First-principles data

Q: What does r2SCAN+rVV10 give for KInSnS4 (P2/m)?
A: The net magnetic moment μ is 0.00 μB per atom.

Task: estimate the r2SCANh result for Li5AuO4 (C2/m).
Answer: enthalpy of formation -1.66 eV atom⁻¹

Q: What does r2SCAN+U fit to orders, Monte Carlo give for Li5Cr3O8 (P1) (transition: Curie)?
A: The T_C (energy-mapping method) is 90 K.

Task: estimate the DFT-PBE result for KSiF5 (P6_3/mmc).
Answer: ρ_calc 1.31 g/cm3, energy above the convex hull of competing phases 25 meV per atom and crystal binding energy relative to isolated atoms 4.73 eV atom⁻¹

Task: estimate the DFT-r2SCAN result for CeAs5 (P21/m).
Answer: atomic volume 24.2 Å^3/atom

Task: estimate the DFT-r2SCAN result for TlFeBr2F (I4/mmm).
Answer: enthalpy of formation -1.24 eV atom⁻¹

Q: What does DFT-PBE give for LiAlO2 (P63mc)?
A: The enthalpy of formation is -2.66 eV atom⁻¹.
In the lab, LiAlO2 (phase not stated) shows a formation enthalpy of -3.083 eV/atom (298 K).

Task: estimate the r2SCAN+U result for FrFeMo2O8 (Pnma) (remark: the magnetic order is undecided).
Answer: maximum local moment m_max 4.05 μB, saturation magnetisation μ_0M_s 0.00 T and energetic preference for ferromagnetism over the lowest-lying alternative ordering -2 meV per magnetic atom

Q: What does DFT-PBE give for hexagonal niobium diboride?
A: The net magnetic moment μ is 0.00 μB per atom.

Task: estimate the DFT-PBE result for lanthanum(III) molybdate (C222).
Answer: ρ_calc 3.49 g/cm3, energy above the convex hull of competing phases 95 meV per atom and crystal binding energy relative to isolated atoms 6.30 eV atom⁻¹
In experiments on La2Mo3O12 (C2/c), the density is 4.77 g/cm³ (289 K).

Task: estimate the DFT-r2SCAN result for Ca2LaH7 (Immm).
Answer: net magnetic moment μ 0.00 μB per atom

Q: What does r2SCAN+rVV10 give for NaCu5S3 (P6_322)?
A: The atomic volume is 15.7 Å^3/atom.

Q: What does DFT-r2SCAN give for K3Ag3P2 (R-3m)?
A: The net magnetic moment μ is 0.00 μB per atom.

Task: estimate the DFT-HSE06 result for Li15Lu16AuO32 (Cm).
Answer: calculated electronic band gap 5.01 eV

Task: estimate the DFT-r2SCAN result for CeMg8Zn (C2/m).
Answer: ρ_calc 2.95 g/cm3, energy above the convex hull of competing phases 80 meV per atom, crystal binding energy relative to isolated atoms 1.92 eV atom⁻¹ and total DOS at the Fermi energy 0.59 per eV per atom

Q: What does r2SCAN+rVV10 give for SiPS (Cmm2)?
A: The ρ_calc is 2.34 g/cm3, the energy above the convex hull of competing phases is 99 meV per atom and the crystal binding energy relative to isolated atoms is 4.18 eV atom⁻¹.

Q: What does r2SCAN+rVV10 give for TlAl3Te5 (Cmc21)?
A: The net magnetic moment μ is 0.00 μB per atom.

Task: estimate the r2SCAN+U result for Li2CrO3 (C2/c).
Answer: maximum local moment m_max 1.57 μB, saturation magnetisation μ_0M_s 0.00 T and energetic preference for ferromagnetism over the lowest-lying alternative ordering -2 meV per magnetic atom

Q: What does r2SCAN+rVV10 give for Li2Hg3S4 (P-1)?
A: The atomic volume is 21.5 Å^3/atom.

Task: estimate the DFT-r2SCAN result for SrCu2ZnO4 (P4/mmm).
Answer: largest altermagnetic splitting between spin-up and spin-down bands 0.30 eV, avg. altermagnetic splitting ΔE_avg 0.083 eV and energy of the lowest non-altermagnetic order relative to the lowest altermagnetic order 16.3 meV per magnetic atom

Task: estimate the DFT-r2SCAN result for Hf6NiSi3 (Amm2).
Answer: net magnetic moment μ 0.00 μB per atom

Q: What does HSE06+D3 give for MgPtO2(OH)2 (Pm)?
A: The calculated smallest direct band-gap energy E_g,dir is 3.99 eV, the ρ_calc is 7.20 g/cm3 and the energy above the convex hull of competing phases is -15 meV per atom.

Task: estimate the DFT-PBE result for ErAgSn (P6_3mc) (remark: 4f moments left out).
Answer: net magnetic moment μ 0.00 μB per atom

Task: estimate the r2SCAN+U result for CdFeTeO6 (P312).
Answer: net magnetic moment μ 0.00 μB per atom

Q: What does r2SCAN+rVV10 give for K3Ag3F13 (P1)?
A: The calculated electronic band gap is 1.00 eV.

Task: estimate the DFT-r2SCAN result for Be2B2O5 (Imm2).
Answer: ρ_calc 3.13 g/cm3 and crystal binding energy relative to isolated atoms 6.44 eV atom⁻¹

Q: What does r2SCAN+rVV10 give for NaScI4 (Cmcm)?
A: The atomic volume is 41.5 Å^3/atom.

Task: estimate the r2SCAN+U result for MnFeCl4 (P2_12_12).
Answer: maximum local moment m_max 4.49 μB, saturation magnetisation μ_0M_s 0.00 T and energetic preference for ferromagnetism over the lowest-lying alternative ordering -30 meV per magnetic atom

Task: estimate the DFT-r2SCAN result for Ba2MnTaO6 (I4/mmm).
Answer: atomic volume 13.4 Å^3/atom

Task: estimate the DFT-r2SCAN result for ilmenite-type CuVO3 (R-3).
Answer: net magnetic moment μ 0.00 μB per atom

Q: What does DFT-PBE give for CuPO3 (I-4m2)?
A: The net magnetic moment μ is 0.00 μB per atom.

Q: What does DFT-r2SCAN give for U3Co2Si7 (Cmmm)?
A: The net magnetic moment μ is 0.00 μB per atom.